Simulation summary

r²SCAN predicts that off-center Rh on Sc's site in Al3Sc [Pm-3m] (remark: not checked against measurements) has an E_f − E_f,min for Rh sites, Al-rich limit bounded by zero native defect formation energy of 0.00 eV, an E_f − E_f,min for Rh sites, Sc-rich limit bounded by zero native defect formation energy of 3.14 eV and a defect formation energy relative to the lowest-energy Rh site, with chemical potentials halfway between their extremes of 1.41 eV.
r²SCAN gives Rh at the Al position (Rh_Al) in cubic RuAl [#221] (remark: not checked against measurements) an E_f − E_f,min for Rh sites, Ru-rich limit bounded by zero native defect formation energy of 1.41 eV, an E_f − E_f,min for Rh sites, Al-rich limit bounded by zero native defect formation energy of 3.31 eV and a defect formation energy relative to the lowest-energy Rh site, with chemical potentials halfway between their extremes of 2.36 eV.